First-principles data

When a 2D form of InSbSe₂Te (fixed BiSbSe₂Te cell) is calculated with PBEsol (remark: without LO-TO splitting), the top zone-centre optical mode is 187 cm-1. We ran r²SCAN+D3(BJ) on 1T-titanium ditelluride ((0001) plane strained biaxially by -0.8%) (remark: without LO-TO splitting) and found that its top zone-centre optical mode is 280 cm-1. When Ba3In2O3Se3 (Imm2) is calculated with MACE-MPA-0 (machine-learned potential) (remark: without LO-TO splitting), the top zone-centre optical mode is 573 cm-1. We ran r²SCAN+rVV10 on TiS2 (P-3m1) (-1.2% biaxial strain in the (0001) plane) (remark: without LO-TO splitting) and found that its top zone-centre optical mode is 392 cm-1. We ran PBE on rock-salt zirconium monocarbide (Fm3̄m, cubic) (ε_[001] = +4.5%, uniaxial) (remark: without LO-TO splitting) and found that its top zone-centre optical mode is 435 cm-1. Experimentally, unstrained ZrC (Fm-3m) has a zone-centre TO phonon of 13 THz (zone-centre optical mode, TO and LO not distinguished). When cubic perovskite sodium tantalum oxide ((001) plane strained biaxially by +3%) is calculated with LDA (remark: without LO-TO splitting), the top zone-centre optical mode is 612 cm-1. When ordered InP₀.₅As₀.₅ (P4̄m2, tetragonal) (strained +2.4% in shear between [110] and [001]) is calculated with RPBE (remark: without LO-TO splitting), the top zone-centre optical mode is 277 cm-1. When W₂Nb₂S₇Se (P3m1, trigonal) is calculated with GFN1-xTB (tight binding) (remark: without LO-TO splitting), the top zone-centre optical mode is 441 cm-1. We ran PET-OMat-S+D3(BJ) (machine-learned potential) on ordered GaP₀.₅As₀.₅ (R3m, rhombohedral) (fixed In₂PAs cell) (remark: without LO-TO splitting) and found that its top zone-centre optical mode is 266 cm-1. We ran MACE-MPA-0 (machine-learned potential) on NbHfCaRbO₆ (F4̄3m, cubic) (remark: without LO-TO splitting) and found that its top zone-centre optical mode is 841 cm-1. When GaAlPSb (Pmm2) is calculated with PBEsol (remark: without LO-TO splitting), the top zone-centre optical mode is 395 cm-1. When HfZrTi4N6 (C2/m) is calculated with SevenNet-0 (machine-learned potential) (remark: without LO-TO splitting), the top zone-centre optical mode is 554 cm-1.